Calculated properties

- O vacancy near the SiO2/Si0.5Ge0.5(001) interface, with Si0.5Ge0.5 strained to Si, 0.9 Å into the Si0.5Ge0.5 from interface 1, total charge 0, reaction: Si-Si + HCl → Si-Cl + H-Si: RPBE (remark: one path at one site in one model; not checked against measurements) initial-state energy relative to the isolated neutral site and gas-phase HCl 1.40 eV, apparent reaction barrier measured from the isolated neutral site and gaseous HCl 2.00 eV, ΔE_FS vs. neutral site + HCl(g) 0.36 eV
- O vacancy near the interface of m-HfO2(001) on a-SiO2, 2.2 Å into the amorphous SiO2 from interface 1, total charge 0, reaction: among the atoms of Si-Si + HCl, a step that breaks Si-Si and Cl-H and forms Hf-Cl, Hf-O, Si-Cl, Si-O and Si-H: HISS (remark: one path at one site in one model; not checked against measurements) initial-state energy relative to the isolated neutral site and gas-phase HCl -0.06 eV, ΔE_FS vs. neutral site + HCl(g) -2.55 eV